First-principles data

r²SCAN+rVV10 predicts that Ge₄Te (space group Cmcm, No. 63) has a formation energy per atom of 0.01 eV atom⁻¹.
DFT (r2SCAN) predicts that V4MnNiIrSn (space group P4/mmm) (no spin) has a formation energy per atom of -0.10 eV atom⁻¹.
DFT (r2SCAN) gives CaIr₂O₅ (space group P2₁/m, No. 11) a formation energy per atom of -1.48 eV atom⁻¹.
DFT (r2SCAN) predicts that ZnMo₂O₇ (space group C2, No. 5) has a formation energy per atom of -1.92 eV atom⁻¹.